A neutral selenium-on-sulfur antisite (Se_S) (site 5 of 5) in HfSn3S5Se3 (Pm, monoclinic) (relative to the pure elements, supercell of 36 atoms) was studied in HSE06+D3(BJ) (remark: doubtful: it includes the strain energy of another functional's geometry), where its formation energy equals 0.23 eV. Within HSE06, a neutral platinum vacancy (V_Pt) (10-fold site) in LaPt3Sn (P4mm, tetragonal) (relative to the pure elements, supercell of 30 atoms) (remark: doubtful: it includes the strain energy of another functional's geometry) is found to have a formation energy of 1.88 eV. A neutral gold self-interstitial (Au_i) in NbAu2Ag (Cm, monoclinic) (relative to the pure elements, supercell of 36 atoms) was studied in HSE06 (remark: doubtful: it includes the strain energy of another functional's geometry), where its formation energy equals 3.66 eV. Within r²SCAN+D3(BJ), a neutral Bi vacancy (8-fold site) in Ba4Bi2O (P21/m) (28-atom cell, from the pure elements) is found to have a formation energy of 3.56 eV. A neutral Ni vacancy (site 4 of 4) in Mn2PtNi9 (Cmmm) (24-atom cell, from the pure elements) was studied in PBEsol, where its formation energy equals 1.64 eV. Within mBEEF, neutral interstitial carbon (C_i) in Y2Sc2Ge2N (I4/mmm, tetragonal) (relative to the pure elements, supercell of 35 atoms) (remark: doubtful: it includes the strain energy of another functional's geometry) is found to have a formation energy of 0.94 eV. Within AM05, a neutral nickel vacancy (V_Ni) (site 8 of 8) in gamma-Ni31Si12 (43-atom host supercell, Si-rich regime) (remark: doubtful: it includes the strain energy of another functional's geometry) is found to have a formation energy of 0.44 eV. Within N12, a neutral P vacancy (site 5 of 5) in In7P5Sb2 (R3m) (42-atom cell, from the pure elements) (remark: doubtful: it includes the strain energy of another functional's geometry) is found to have a formation energy of 2.12 eV.